Computed values

Crystal, Space group, Case, Method, Remark, Result
InGaZnO4 in a low-density amorphous state at 5.24 g/cm³, -, "In atom (bonded to 6 O at 2.06 to 2.49 Å), defect-free, quenched sample 4", LAK on r2SCAN geometries, "such values missed their lab check, which had only other elements; a learned potential made the glass", ¹¹⁵In nuclear quadrupole coupling constant (C_Q) 218 MHz
tantalum trialuminide (Al3Ta), "I4/mmm, No. 139", "Al–vacancy pair on the Ta sublattice, D022 structure", r²SCAN, not checked against measurements, "activation volume of migration in the basal plane 7.2 Å3; in-plane attempt frequency ν* (Vineyard), basal plane 730 THz; unstable-mode frequency (magnitude) at the saddle point for a jump in the ab plane 3.0 THz"
the gas-phase dissociation GeH3(CF3) → GeH3 + CF3, -, -, r2SCAN-D4//ωB97X-D3(BJ), not checked against measurements, bond dissociation energy (BDE) at 0 K 3.02 eV
bare Ru(0001), -, "TiI4 adsorbed, 1.01 nm² cell", transition-state theory on rev-vdW-DF2//r2SCAN+rVV10, this method missed its lab check on desorption, Arrhenius parameter Ea of molecular desorption at 250 °C 4.86 eV; log10 of the molecular desorption rate constant in s⁻¹ at 150 °C -39.9; log10 of the molecular desorption rate constant in s⁻¹ at 250 °C -28.8; log10 of the molecular desorption rate constant in s⁻¹ at 350 °C -21.3; log10 of the molecular desorption rate constant in s⁻¹ at 450 °C -15.9
"methylated amorphous SiO2 (a model of SiOCH), with 2.8 Si-CH3 and 1.4 OH per nm²", -, "reaction triazole → C2H2N3* + H* (by N-H scission, opening one of the surface's Si-O bonds; triazole = 1,2,4-triazole), 1.45 nm² cell, gas at 10 Pa", transition-state theory on r2SCAN+rVV10, "this method missed its lab check on sticking probabilities; one patch of a glass that a learned potential made; the product can fall back, so it assumes a further step that takes 1 s; the slab may have a lower form; with estimated vibrations", "log10(net TOF / s⁻¹) at 150 °C, without competing reactions -20.5; log10(net TOF / s⁻¹) at 250 °C, without competing reactions -19.3; log10(net TOF / s⁻¹) at 350 °C, without competing reactions -18.4; log10(net TOF / s⁻¹) at 450 °C, without competing reactions -17.8"
breaking of the Si-N bond of the SiN_x model cluster Si(NHSiH3)(OH)2-NHSiH3 by the HF/H3O⁺ pair in water, -, "3 further explicit waters, etchant at 1 mol/L, its parts already together, associative path", ωB97M-V/SMD//B3LYP-D4, "this method missed its lab check; no saddle was found, so a constrained structure stands in for it", third-step (Si–N bond scission) transition-state electronic energy relative to the reactants at infinite separation -80.1 kJ mol⁻¹
atomic O adsorbed on Si-terminated tetragonal MoSi2(112) precovered with 7.3 O per nm², -, 1.24 nm² cell, rev-vdW-DF2, the surface itself rearranges; the layer rearranges into a lower form than its reference; the layer has a lower arrangement that the search missed; may include a further rebuilding of the surface, "d_min(O–Si), adsorbate O to surface Si 1.68 Å"
titanium carbide (TiC), "Fm-3m, No. 225", migration of the Mg interstitial, r²SCAN, -, "QB(Mg, TS) from Bader charge analysis 1.55 e; m_Mg at the TS 0.0 μB; transition-state relaxation volume 20.1 Å3; shortest Mg–C separation in the transition-state geometry 1.87 Å; shortest Mg–Ti separation in the transition-state geometry 2.08 Å"
gas-phase ion-pair formation e⁻ + PMe2(NEt2) → PMe(NEt2)⁺ + CH3⁻ + e⁻, -, -, r2SCAN-D4//ωB97X-D3(BJ), not checked against measurements, thermochemical threshold at 0 K 8.88 eV
amorphous silicon oxycarbide with 9% C and no H (modelled as Si42C10O64), -, "reaction Si-C + NH3 → Si-NH2 + H-C of one molecule with one Si-C bond, at one 2.05 Å bond picked for a low transition state, with the attacked Si bonded to 2 O and 2 C, and the leaving C to 4 Si at angles of 100°, 101° and 113° to the bond", r2SCAN+rVV10, "barely checked against measurements; the glass is a bond-switching model; probably about 0.2 eV too low, to judge by coupled cluster on molecules", ETS (vs. free gas + empty glass) 0.24 eV; activation energy relative to the molecule's lowest-energy state next to the bond 0.95 eV
SiH2F + I channel of gas-phase SiH2FI dissociation, -, -, ωB97M-V//ωB97X-D3(BJ), not checked against measurements, bond dissociation energy (BDE) at 0 K 3.27 eV
SiHF(a) → SiH(a) + F(a) on the Mo(321) facet, -, -, rev-vdW-DF2, this method missed its lab check, forward activation barrier from the adsorbed reactant 0.41 eV
gaseous Al(CH2SiMe3)Cl2, -, name: dichloro(trimethylsilylmethyl)aluminium, ωB97M-V//ωB97X-D3(BJ), -, C 2p contribution to the orbital from which the electron is removed in vertical ionisation 69 %; Cl 3p contribution to the orbital from which the electron is removed in vertical ionisation 12 %; Si 3p contribution to the orbital from which the electron is removed in vertical ionisation 7 %; r.m.s. radius of the orbital that loses an electron on vertical ionisation 2.2 Å
gaseous SnMeI3, -, name: triiodo(methyl)tin, B2GP-PLYP-D3(BJ)//ωB97X-D3(BJ), not checked against measurements, IP_vert 9.37 eV; adiabatic ionization energy 8.85 eV; adiabatic EA 2.14 eV
beta-silicon nitride, -, "P_Si–P_Si pair, charge 0, Cs symmetry, local vibrational mode: the highest of 4, mainly a stretch of N-P", r²SCAN, -, harmonic vibrational wavenumber 1263 cm^-1; harmonic wavenumber after ¹⁴N → ¹⁵N isotope substitution at an N site 1.54 Å from the defect P atom 1232 cm^-1
O at the Σ5 (001) twist GB in fcc Rh, -, one solute atom per 0.72 nm², GGA-PBEsol, only its sign in r2SCAN was checked against measurements, "change in Griffith work of interfacial separation per solute atom (Rice-Wang, negative if embrittling), solute kept at the site where cleavage finds it -1.90 eV"
SH_N defect in free-standing single-layer h-BN, -, -, r2SCAN+rVV10 + spin-orbit coupling, the conduction band edge is a weakly bound state; such values missed their lab check, E_CBM - E(+/0) 5.70 eV; E_CBM - E(0/−) -0.17 eV
bare W(110) surface, -, "surface W atom (bonded to 10 W, and to C of the adsorbate; level with the adsorbate-free surface's top heavy atom) beside intact adsorbed EtCOOH, coverage 0.88 per nm²", PBEsol ΔSCF on r2SCAN+rVV10 geometries, "its lab check passed, but had no case like this", W 4f7/2 core-electron binding energy (CEBE) from EF on a scale anchored to one measured line 31.12 eV; binding energy offset of the tungsten 4f7/2 photoemission peak from the substrate's own peak -0.27 eV
hexagonal cadmium sulfide, -, point defect O_i, r2SCAN+rVV10 with HSE06 band edges, a lower state may be missing, most positive thermodynamically stable charge state 1 e
monoclinic gallium oxide, -, "V_Ga–N_O pair, charge +3, at a 4-fold site of Ga and a 3-fold site of O, C1 but nearly Cs symmetry, local vibrational mode: the highest of 3", r²SCAN, "its lab check passed, but had no case like this; the defect's name may not fit its relaxed structure", change in harmonic vibrational frequency on ¹⁵N labelling of the ¹⁴N atom of the defect -26.2 cm^-1
otherwise hydrogen-terminated silicon (001)-(2×1) with one tin atom just below the adsorption site, -, "reaction SiH2Cl2(g) → SiH2Cl* + Cl* (dissociative adsorption) at the two atoms of one dimer (bare Si and bare Si), 2.36 nm² cell", r2SCAN+rVV10, -, "zero-point vibrational contribution to the activation energy out of the adsorbed precursor state -0.01 eV; zero-point energy correction to the transition-state energy relative to the separated reactants 0.00 eV; ΔE_ZPE of adsorption, prior to reaction 0.01 eV; ZPE correction to the reaction energy, separated reactants → product 0.02 eV"
In2O3 (Ia-3) with Nb on 6.25% of the In sites (1.9×10²¹ cm⁻³), -, "periodic array of neutral dopants, site beside 6 O, at the undoped r2SCAN lattice, site symmetry 2, no spin-orbit coupling", LAK on r2SCAN geometries, "not checked against measurements; another form is close in energy, and other methods may prefer it", rigid-band EF − E_CBM of the pure host at equal electron concentration 1.654 eV; rigid-band DOS at EF of the host at the same n-type carrier concentration 2.4e+21 per eV per cm³
"elementary step Si2Cl6* → SiCl2SiCl3* + Cl* on NiSi(111) (Ni/Si termination, Si precoverage 2.6 nm⁻²)", -, 1.16 nm² cell, harmonic transition-state theory on optB88-vdW//rev-vdW-DF2, the same calculation in rev-vdW-DF2 missed its lab check on clean surfaces' barriers, "decadic logarithm of the forward rate coefficient in s⁻¹ at 200 °C 7.9; decadic logarithm of the forward rate coefficient in s⁻¹ at 300 °C 8.6; decadic logarithm of the forward rate coefficient in s⁻¹ at 400 °C 9.1; log10 of the reverse rate coefficient in s⁻¹ per surface site at 300 °C, for unit coverages of the reacting species 0.4; base-10 logarithm of the reactive sticking coefficient at 300 °C -2.6"
ionization equilibrium [VOF4(H2O)]⁻ ⇌ H⁺ + [VOF4(OH)]²⁻ in water, -, -, PBE0-D3(BJ)/SMD//B3LYP-D4 with no outer waters and a literature proton hydration energy, the same calculation in ωB97M-V/SMD missed its lab check; the method's mean absolute error on like measurements is 4.1 log units, acid dissociation constant (pKa) at 25 °C 14.9
anatase (titanium dioxide), -, point defect Cl_i, r²SCAN, -, dNN(Cl–O) at q = +3 1.73 Å; dNN(Cl–O) at q = +1 1.80 Å; dNN(Cl–Ti) at q = -1 2.34 Å
hydrogenated amorphous silicon carbonitride (SiCN:H) with 21% H (modelled as Si46N32C26H28), -, "reaction Si-C + H2O → Si-OH + H-C of one molecule with one Si-C bond, at the bond with the lowest transition state found", rev-vdW-DF2 on r2SCAN+rVV10 geometries, "barely checked against measurements; the glass is a bond-switching model; this glass's gap and easiest reactions may be those of defects; probably about 0.2 eV too low, to judge by coupled cluster on molecules", activation energy relative to the molecule's lowest-energy state next to the bond 0.76 eV
amorphous HfO2 with 6.7 × 10¹⁴ F atoms/cm², -, "full inhibitor layer of butanethiol (bound by BuSH + F* → C4H9S* + HF), 1.19 nm² cell, 4.2 molecules per nm²", optB88-vdW//r2SCAN+rVV10, r2SCAN+rVV10 missed its lab check on layers' densities and losses; one patch of a glass that a learned potential made; sensitive to the site; the full layer is unfavourable at 200 °C and 100 Pa; the slab has a lower form; this layer may not form, mean ΔEr per molecule 0.26 eV; ΔEr of re-attaching the weakest-held molecule 0.52 eV
rutile SnO2, P42/mnm, "Al on Sn's site, charge +1, spin 1, about C1 symmetry, nucleus: Al with 6 O at 1.84 to 2.10 Å, part of the defect, 2.09 Å from the atom with the most spin", DD-PBE0 on HSE06 geometries, the isotropic part lacks core polarization, ²⁷Al isotropic hyperfine coupling constant -12.6 MHz; ²⁷Al anisotropic hyperfine constant b (A∥ = a + 2b) -0.47 MHz
a free-standing (001) film of 3 cation layers cut from polar orthorhombic (Pca21) Hf0.5Zr0.5O2, -, "polar axis c, Hf and Zr in alternate planes, with 1 × (F⁻ added on the positive face and O replaced by F on the negative face) per 26 Å² cell", one-shot HSE06 on r2SCAN+rVV10 orbitals and geometries, this method missed its lab check; the k-mesh can miss a band edge, ionisation energy from the bulk band edge (polarisation's positive face) 7.58 eV; ionization energy (IE) from the bulk VBM at the face with negative polarization charge 8.91 eV
O at the coincidence interface of Rh(111) with N-terminated TiN(111), -, "one solute atom per 1.00 nm², matched at 16:13 surface cells, rotated by 13.9°, TiN strained by -0.4% and -0.4%", r²SCAN, "not checked against measurements; an idealized interface, with no sites tried inside the TiN; the host has moments that may be an artifact", "free surface segregation energy, bulk Rh interstitial site → TiN fracture surface (negative when surface-bound) -1.85 eV"
the reaction SiI2CH2CHCH2* → CH2CHCH2* + SiI2* on Ni-terminated δ-Ni2Si(100) (axes b < a < c), -, -, harmonic transition-state theory on r2SCAN+rVV10//rev-vdW-DF2, the same calculation in rev-vdW-DF2 missed its lab check on barriers; a bond is so stretched that an adsorbate may be little more than its pieces, "log10 of the reverse rate coefficient in s⁻¹ per surface site at 300 °C, for unit coverages of the reacting species 6.4"
amorphous Al2O3 on amorphous InGa3Zn2O8, -, O atom (bonded to 1 Al at 1.84 Å and 2 Ga at 1.84 to 1.94 Å; 0.5 Å into the amorphous Al2O3 from the interface) in a stack, r2SCAN ΔSCF on HSE06 geometries, atoms' shifts narrowly missed their lab check; one small model of the interface; includes this model's interface dipole, O 1s XPS peak shift towards higher binding energy from the average position inside the amorphous InGa3Zn2O8 0.23 eV